First-principles data

- W substituted for one Ti atom 4.2 Å below the TiN(100) surface: rev-vdW-DF2 shortest W–Ti distance 2.91 Å